When tetragonal SnO₂ (P42/mnm) with 6.25% of the Sn atoms replaced by Ti (1.7×10²¹ cm⁻³) (neutral dopants arranged periodically, fixed undoped r2SCAN cell, without spin-orbit interaction) is calculated with LAK on r2SCAN geometries (remark: not checked against measurements), the mean energy of the second-lowest Ti d level in the conduction band (above the valence band edge) is 3.61 eV, the bottom of the second-lowest Ti d level in the conduction band (above the valence band edge) is 3.49 eV, the top of the second-lowest Ti d level in the conduction band (above the valence band edge) is 3.66 eV, the filling of the second-lowest Ti d level in the conduction band is 0.0 % and the share on Ti of the second-lowest Ti d level in the conduction band is 82 %.